Calculated properties

Within v2-sregTM, hexagonal Zr$_2$CoAs$_2$ [P6$_3$/mmc, #194] (remark: doubtful) is found to have a degree of spin polarisation around E$_F$ of -25.54 %.